Within r²SCAN+rVV10, Mo(NMe2)4 adsorbed on bare TiN(100) (non-dissociative adsorption, θ = 0.86 nm⁻²) is found to have a d<sub>min</sub>(N_ads-Ti_surf) of 2.14 Å, a d<sub>min</sub>(Mo_ads-N_surf) of 2.14 Å, a largest change in d(Mo–N) from the free to the adsorbed molecule of 0.323 Å, a largest change in d(C–N) from the free to the adsorbed molecule of -0.011 Å and a largest change in d(C–H) from the free to the adsorbed molecule of -0.010 Å.